DFT results

1. a free-standing (101) film of 5 cation layers cut from tetragonal (P42/nmc) Hf0.5Zr0.5O2, indexed on a 3.6 × 3.6 × 5.2 Å cell, Hf and Zr in alternate planes, with 1 NH3 taken up on each face per 45 Å² cell: one-shot HSE06 on r²SCAN+rVV10 orbitals and geometries (remark: not checked against measurements) energy of the crystal that it was cut from relative to the bulk monoclinic (P21/c) phase 125.9 meV per cation